Computed values

1. system of one H₂S molecule and an unsupported graphene layer with a benzene-like C6 unit cut out and each of the 6 rim atoms functionalized with one H: transition-state theory on r2SCAN+rVV10 (remark: not checked against measurements; rough, by a factor of ten or more; no tunnelling) log10 of the through-sheet barrier-crossing rate (s⁻¹ per pore, from the gas phase at 1 bar, 25 °C) -47.0, base-10 logarithm of the per-pore translocation prefactor in s⁻¹ from the gas phase at 1 bar and 25 °C 2.4, log10 of the through-sheet barrier-crossing rate (s⁻¹ per pore, from the gas phase at 1 bar, 400 °C) -18.6, base-10 logarithm of the per-pore translocation prefactor in s⁻¹ from the gas phase at 1 bar and 400 °C 3.3
2. one H2S molecule on free-standing pristine hexagonal bilayer SiO2: transition-state theory on HSE06-D3(BJ) on r2SCAN+rVV10 geometries (remark: not checked against measurements; rough, by a factor of ten or more; no tunnelling) log10 of the through-sheet barrier-crossing rate (s⁻¹ per pore, from the gas phase at 1 bar, 25 °C) -31.6, log10 of the through-sheet barrier-crossing rate (s⁻¹ per pore, from the gas phase at 1 bar, 400 °C) -11.7
3. one He atom on free-standing graphene with a divacancy: transition-state theory on rev-vdW-DF2 on r2SCAN+rVV10 geometries (remark: not checked against measurements; rough, by a factor of ten or more; no tunnelling) log10 of the through-sheet barrier-crossing rate (s⁻¹ per pore, from the gas phase at 1 bar, 25 °C) -46.4, log10 of the through-sheet barrier-crossing rate (s⁻¹ per pore, from the gas phase at 1 bar, 400 °C) -16.9
4. free-standing monolayer h-BN with one H-functionalized pore (six-atom ring vacancy, one H at each of the 6 rim sites) and a single N₂ molecule on the sheet: transition-state theory on RPBE-D3(0) on r2SCAN+rVV10 geometries (remark: not checked against measurements; rough, by a factor of ten or more; no tunnelling) log10 of the through-sheet barrier-crossing rate (s⁻¹ per pore, from the gas phase at 1 bar, 25 °C) -16.7, log10 of the through-sheet barrier-crossing rate (s⁻¹ per pore, from the gas phase at 1 bar, 400 °C) -4.3